Computed values

[GGA-PBEsol] SrTl, film with its surfaces parallel to the (110) planes, roughly 8 Å in thickness, outermost Sr sites occupied by Mg: mean NN distance = 3.230 angstrom, vertical height h between the lowest and highest atoms = 5.443 angstrom, substituent–host nearest-neighbor distance in the film = 3.076 angstrom
[HSE06] ZrNiSi2 (space group Cmcm), Al-for-Ni substitution (Al_Ni), site fraction 1/8: density of states within about 0.4 eV of the Fermi energy = 0.257 states/eV per atom
[MACE-MPA-0 (machine-learned potential)] Cu2FeSnS4(1 0 0) surface (space group I-42m), 10.8 Å thick film (remark: not the ground state): surface energy γ = 0.60 J/m2
[MS0] MgCd2Se3(11-20) surface (space group P-3m1), 7.9 Å thick film: electron affinity = 4.46 eV